Simulation summary

Pd2AgSb in Fm-3m | PET-MAD-S 1.6 (machine-learned potential) (remark: without LO-TO splitting) | highest phonon wavenumber at q = 0 (without LO–TO splitting): 145 cm^-1
Cs2VOF5 in I4mm | GGA-PBEsol (remark: without LO-TO splitting) | highest phonon wavenumber at q = 0 (without LO–TO splitting): 947 cm^-1
Ti3InN in C2/m | GGA-PBEsol (remark: without LO-TO splitting) | highest phonon wavenumber at q = 0 (without LO–TO splitting): 615 cm^-1
LiVF4 in Cmmm | SevenNet-l3i5 (machine-learned potential) (remark: without LO-TO splitting) | highest phonon wavenumber at q = 0 (without LO–TO splitting): 526 cm^-1
KCaSbI6 in P312 | MACE-MPA-0+D3(BJ) (machine-learned potential) (remark: without LO-TO splitting) | highest phonon wavenumber at q = 0 (without LO–TO splitting): 185 cm^-1
HfZrTi2S8 in C2/m | rVV10 (remark: without LO-TO splitting) | highest phonon wavenumber at q = 0 (without LO–TO splitting): 339 cm^-1
CaZnPH in P63mc | GGA-PBEsol (remark: without LO-TO splitting) | highest phonon wavenumber at q = 0 (without LO–TO splitting): 1393 cm^-1
Pd2AgSn2 in P-3m1 | PET-OMat-S (machine-learned potential) (remark: without LO-TO splitting) | highest phonon wavenumber at q = 0 (without LO–TO splitting): 176 cm^-1
Ti5RhCo4 in P4/mmm | SevenNet-l3i5 (machine-learned potential) (remark: without LO-TO splitting) | highest phonon wavenumber at q = 0 (without LO–TO splitting): 260 cm^-1
BaCuAs in I41md | PET-OMat-S+D3(BJ) (machine-learned potential) (remark: without LO-TO splitting) | highest phonon wavenumber at q = 0 (without LO–TO splitting): 189 cm^-1
ScPtCu in I4mm | SevenNet-l3i5 (machine-learned potential) (remark: without LO-TO splitting) | highest phonon wavenumber at q = 0 (without LO–TO splitting): 212 cm^-1
Ba6PtAs2 in C2/m | PET-MAD-S 1.6 (machine-learned potential) (remark: without LO-TO splitting) | highest phonon wavenumber at q = 0 (without LO–TO splitting): 156 cm^-1
NaLi2CrO4 in I-42m | GGA-PBEsol (remark: without LO-TO splitting) | highest phonon wavenumber at q = 0 (without LO–TO splitting): 810 cm^-1
Si3CSn2 in Cm | GGA-PBEsol (remark: without LO-TO splitting) | highest phonon wavenumber at q = 0 (without LO–TO splitting): 776 cm^-1
Hg2SiTe4 in I-42m | PET-MAD-S 1.6 (machine-learned potential) (remark: without LO-TO splitting) | highest phonon wavenumber at q = 0 (without LO–TO splitting): 344 cm^-1
ZrPtSi in P-62m | GGA-PBEsol (remark: without LO-TO splitting) | highest phonon wavenumber at q = 0 (without LO–TO splitting): 368 cm^-1
BaRuCoO5 in C2/c | PET-OMat-S (machine-learned potential) (remark: without LO-TO splitting) | highest phonon wavenumber at q = 0 (without LO–TO splitting): 646 cm^-1
MnAu6Ag2 in C2/m | PET-OMat-S (machine-learned potential) (remark: without LO-TO splitting) | highest phonon wavenumber at q = 0 (without LO–TO splitting): 149 cm^-1
In5GaP6 in C2 | GGA-PBEsol (remark: without LO-TO splitting) | highest phonon wavenumber at q = 0 (without LO–TO splitting): 348 cm^-1
CoNiZn2 in Fm-3m | PET-OMat-S (machine-learned potential) (remark: without LO-TO splitting) | highest phonon wavenumber at q = 0 (without LO–TO splitting): 250 cm^-1
YFe4As2 in P42/mnm | MACE-MPA-0 (machine-learned potential) (remark: without LO-TO splitting) | highest phonon wavenumber at q = 0 (without LO–TO splitting): 227 cm^-1
Pt2Ni2Cu5Al in C2 | GGA-PBEsol (remark: without LO-TO splitting) | highest phonon wavenumber at q = 0 (without LO–TO splitting): 319 cm^-1
SnGe3Se3Te in R3m | GGA-PBEsol (remark: without LO-TO splitting) | highest phonon wavenumber at q = 0 (without LO–TO splitting): 185 cm^-1
MoRh4Pt4 in I4/mmm | SevenNet-0 (machine-learned potential) (remark: without LO-TO splitting) | highest phonon wavenumber at q = 0 (without LO–TO splitting): 177 cm^-1
Ti4CrPd3 in P4/mmm | r²SCAN (remark: without LO-TO splitting) | highest phonon wavenumber at q = 0 (without LO–TO splitting): 311 cm^-1
WIr5Al4 in P4/mmm | GGA-PBEsol (remark: without LO-TO splitting) | highest phonon wavenumber at q = 0 (without LO–TO splitting): 442 cm^-1
AgCu7 in I4/mmm | EAM (force field) (remark: without LO-TO splitting) | highest phonon wavenumber at q = 0 (without LO–TO splitting): 250 cm^-1
Rh2Ga2Ge in P-3m1 | GGA-PBEsol (remark: without LO-TO splitting) | highest phonon wavenumber at q = 0 (without LO–TO splitting): 235 cm^-1
SrMg2AuGa in I4mm | GGA-PBEsol (remark: without LO-TO splitting) | highest phonon wavenumber at q = 0 (without LO–TO splitting): 258 cm^-1
PdNi4 in I4/m | EAM (force field) (remark: without LO-TO splitting) | highest phonon wavenumber at q = 0 (without LO–TO splitting): 265 cm^-1
Sr2AgZn in P4/mmm | GGA-PBEsol (remark: without LO-TO splitting) | highest phonon wavenumber at q = 0 (without LO–TO splitting): 124 cm^-1
Ti4WGe3 in I4/mcm | GGA-PBEsol (remark: without LO-TO splitting) | highest phonon wavenumber at q = 0 (without LO–TO splitting): 320 cm^-1